Computed values

Crystal	Space group	Case	Functional	Result
FeO2	P42nm	+0.8% uniaxial strain along [100]	PBE0	calculated bandgap energy 1.95 eV
ZrNiSi	Imma	-	BEEF-vdW	E_form -0.72 eV per atom